Computed values

DFT-r2SCAN predicts that rhombohedral ZnIn4As4S (R3m) (cell parameters taken from ZnIn4P4S) has a lowest optical phonon at the zone centre (negative if imaginary) of 29.48 cm⁻¹.
DFT-r2SCAN gives Cu2HgGeS2Te2 (Fmm2) (-1.6% biaxial strain in the (010) plane) a volume of 23.7 Å³/atom.
BLYP gives hexagonal molybdenum monophosphide (P-6m2) (+2% biaxial strain parallel to (11-20)) a density of states within about 0.2 eV of the Fermi level of 0.468 states/eV per atom, a mean Fermi velocity of 5.304 10⁵ m/s, a Drude plasma energy (mean over directions) of 4.953 eV, a resistivity times mean free path, ρλ (mean over directions) of 11.95 10⁻¹⁶ Ω m², an energy relative to the unstrained cell of 14.86 meV/atom and a mean in-plane stress, positive in tension of 7.606 GPa.
r²SCAN0 predicts that trigonal BaBeSbH (P3m1) has a calculated smallest direct gap of 3.533 eV.